First-principles data

N on O's site in amorphous InGaZnO4 of low density (5.24 g/cm³), at an O site originally bonded to Ga at 1.87 Å, In at 2.11 Å, In at 2.15 Å; DFT-r2SCAN (remark: a learned potential made the glass; not checked against measurements, and a related check on crystals missed; the RPA puts such levels lower in energy; one site in one model); (+1/−1) defect level below the bottom of the conduction band: 0.95 eV